Computed values

With MACE-MPA-0 (machine-learned potential), we obtain for Mn3Al2Sn (P-3m1) a min. optical phonon freq. at Γ (imag. as negative) of 97.27 cm-1. With r²SCAN, we obtain for PbMg5Se6 (C2/m) a formation energy of -1.29 eV/atom. With r²SCAN, we obtain for TaPt6Si4 (P-6m2) a density of states N(E) averaged over approximately EF ± 0.4 eV of 0.399 states/eV per atom. Calculations on MgCd3S2Se2 (Pm) with r²SCAN yield a hole effective mass (harmonic mean over directions) of 0.407 m_0. Calculations on Ta2HfB6 (P6/mmm) with r²SCAN yield a theoretical density of 11.96 g cm⁻³, a nearest-neighbor distance averaged over all atoms of 2.002 Å, a lattice parameter along the a axis of 5.379 Å, a lattice constant c of 3.352 Å and an avg. NN distance at the Hf site (12 neighbors) of 2.461 Å. Calculations on Sc3SiSe2 (Immm) with WC yield a density of states N(E) averaged over approximately EF ± 0.4 eV of 0.377 states/eV per atom. Calculations on TaNb2Si2 (P4/mbm) with PET-OMat-S (machine-learned potential) yield a formation energy of -0.65 eV/atom. With LDA, we obtain for TaMo2 (P4/mmm) a density of states N(E) averaged over approximately EF ± 0.2 eV of 0.472 states/eV per atom.